BiAuCs2 (Cmcm, #63), (001) biaxial strain, ε = +3% by PBEsol+D3(BJ) -> calculated bandgap energy 0.71 eV
Ga2Au2Pd3 (C2/m, #12), uniaxial strain ∥ [001]: -3% by vdW-DF2 -> calculated bandgap energy 0.00 eV
Al6Rh2NiCo2Ru (Pmm2, #25) by HSEsol -> calculated bandgap energy 0.00 eV
Pd8Cr (I4/mmm, #139), spin-polarized, FM by HSE -> calculated bandgap energy 0.00 eV
Mg2Ni10As3P (C2), +3% biaxial strain in the (010) plane by HSEsol -> calculated bandgap energy 0.00 eV
C22H18Cl2N2Pd (P-1) by rVV10 -> calculated bandgap energy 2.28 eV
MgHf2Pt4Zn (R-3m), +2.4% uniaxial strain along [0001] by HSE -> calculated bandgap energy 0.00 eV
YHI2 (P63/mmc, #194) by HSE06+D3(BJ) -> calculated bandgap energy 3.59 eV
C5H5BrClN (Pca21, #29), P = 2 GPa by r²SCAN -> calculated bandgap energy 3.02 eV
Ba2AlP2 (Cmc21), on the lattice of Ba2InP2 by optB88-vdW -> calculated bandgap energy 0.00 eV
C6H8N10O10 (P-1, #2), (010) biaxial strain, ε = +0.8% by B3PW91 -> calculated bandgap energy 3.91 eV
InAu2RhLa4 (R-3m, #166), P = 3 GPa by GGA-PBEsol -> calculated bandgap energy 0.00 eV
PbSrBa2S4 (P2/m, #10), lattice parameters set to Ba2SrCaS4 values by GGA-PBEsol -> calculated bandgap energy 1.88 eV
LuSnO (P4/nmm), on the lattice of GdSnO by GGA-PBEsol -> calculated bandgap energy 0.00 eV
Yb2H3Br (P-3m1, #164) by GGA-PBEsol (remark: 4f levels left out) -> calculated bandgap energy 1.40 eV
ordered Cd0.4Zn0.6S0.2Se0.8 (R3m, #160) by HSE -> calculated bandgap energy 1.84 eV
InB3N2P2 (Pmm2), +3% biaxial strain in the (010) plane, other dimensions held by HSE -> calculated bandgap energy 0.67 eV
Y5PAs4 (Immm) by r²SCAN -> calculated bandgap energy 0.00 eV
Sn4PdNiRu2Ta4 (I-4, #82) by HSE -> calculated bandgap energy 0.86 eV
BiNiPd6 (P4/mmm, #123), uniaxial [001] strain of +2%, laterally clamped by LDA -> calculated bandgap energy 0.00 eV
monoclinic NbTe2 (C2/m, #12) by WC -> calculated bandgap energy 0.00 eV; vs observed: band gap 0 eV (a metal, no gap)
ScCsTe2O8 (P-3m1) by r²SCAN -> calculated bandgap energy 3.36 eV
Cu2SiS2Se (Imm2, #44) by HSE -> calculated bandgap energy 1.25 eV
ordered GeSe0.75Te0.25 (Pm, #6), uniaxial strain ∥ [010]: -0.8% by evGW@r2SCAN -> calculated bandgap energy 1.03 eV